Simulation summary

Task: estimate the PBEsol+DMFT result for TaMn2P2 [I4/mmm] (on the lattice of ZrMn2P2).
Answer: maximum long-time d-shell magnetic moment in the paramagnetic phase 0.322 μB, maximum equal-time d-shell moment 1.855 μB and quasiparticle mass enhancement 1/Z 1.291

Q: What does r2SCAN+D3(BJ) give for Zr2NbReS8 [Imm2] (under uniaxial strain of +1.5% in the [001] direction)?
A: The longest Nb–neighbour distance in the first coordination sphere is 2.514 angstrom and the strain averaged over the two transverse directions is -0.397 %.

Q: What does PET-OMat-S (machine-learned potential) give for CsGeTaS5 [P-1]?
A: The cell volume per atom is 29.7 Å3/atom.

Task: estimate the r2SCAN result for Nb3Mo2Ru [Cmmm] (+1.5% equibiaxial strain in (001)).
Answer: cell volume per atom 16.7 Å3/atom

Task: estimate the r2SCAN result for LiNbIrAl [F-43m] (remark: doubtful: the gap is so narrow that the bands may be inverted).
Answer: hole conductivity effective mass (directional harmonic mean) 0.244 m_e

Q: What does r2SCAN give for ScAl4B3N8 [P3m1]?
A: The theoretical Eg is 0.00 eV.

Q: What does HSE06 give for Zn5S2Se2Te [R3m]?
A: The theoretical Eg is 0.00 eV.

Q: What does rev-vdW-DF2 give for La3Mg4Lu [P4/mmm] (+1.5% equibiaxial strain in (001))?
A: The DOS within ~0.2 eV of EF is 1.075 states/eV per atom.